| crystal | space group | case | experimental value | method | total magnetic moment per atom [μB per atom] |
|---|---|---|---|---|---|
| orthorhombic strontium calcium ruthenium oxide (SrCaRu$_2$O$_6$) | Imm2 | - | - | AM05 | 0.25 |
| awaruite (FeNi$_3$) | - | +2% biaxial strain in the (001) plane | unstrained Fe0.25Ni0.75 (Pm-3m): saturation moment per atom = 1.22 μB (single crystal, 300 K, atomically ordered, volume magnetization) | DFT-PBE | 1.19 |
| fresnoite-type V$_3$Tl$_2$O$_8$ | - | - | - | PBE+U | 0.08 |
| MgCuAl4O8 | F-43m | -2% uniaxial strain along [001] | - | DFT-PBEsol | 0.07 |
| HfZrV2S8 | P2/m | - | - | TPSS | 0.17 |
| hexagonal Mg-La-Fe compound Mg$_4$LaFe | P$\bar{6}$2m | - | - | DFT-PBE | 0.40 |
| monoclinic strontium iron nickel oxide (SrFeNiO$_4$) | Cm | - | - | PBE+U | 0.00 |
| orthorhombic iron cobalt boride (FeCoB$_2$) | Pmn2$_1$ | +3.6% shear strain between [001] and [100] | - | DFT-PBE | 0.28 |